Computed values

(110) PtNi2CuAl2 surface (P4mm), 6.2 Å thick / r2SCAN / surface energy 1.67 J/m2
Ge10Si3C3 (P3m1) / HSE06 / average DOS within approximately ±0.4 eV of the Fermi level 0.072 states/eV per atom
(100) SnTe5 surface (P2/m), 5.5 Å thick / PBEsol / E_vac − E_CBM 5.52 eV
ordered Sb2S0.5Te2.5, neutral tellurium vacancy (site 5 of 5) in a sheet, 20 atoms/cell / PBEsol / thickness between the outermost atoms 7.387 Å / average outward breathing displacement of the defect's nearest neighbours -0.084 Å / maximum change in position of a host atom 0.215 Å
LiSr4B3N6 (Im-3m) / HSE06+BSE / binding energy of the lowest zero-momentum exciton 0.679 eV / n at 589 nm including e–h interaction 2.111
(010) Cs2PdS2 surface (Immm), 11.0 Å thick / PBEsol / surface energy 0.47 J/m2
Mg2ScSn (P4/mmm), indium at the tin position, sublattice concentration 1/8 / r2SCAN / average DOS within approximately ±0.4 eV of the Fermi level 0.357 states/eV per atom
CaO4Cl2, neutral oxygen vacancy in a sheet, 28 atoms/cell / r2SCAN (remark: doubtful) / ionization potential 4.90 eV
ZrAsS (Immm), (100) surface, 3.6 Å film / HSE06 (remark: doubtful: it includes the strain energy of another functional's geometry) / surface energy 0.94 J/m2
LaPt2Zn2 (P2/m) / HSE06 / average DOS within approximately ±0.4 eV of the Fermi level 0.383 states/eV per atom
Zr8Al4CN3 (P-3m1), Pb substituting for Al (site 2 of 2), 1 in 12 / r2SCAN / average DOS within approximately ±0.4 eV of the Fermi level 0.365 states/eV per atom
Co3Al (P-6m2), (11-20) surface, 3.8 Å film / PBEsol / mean nearest-neighbour (NN) spacing 2.359 Å / extent of the slab's atomic coordinates along the surface normal 2.904 Å / min. internuclear distance 2.277 Å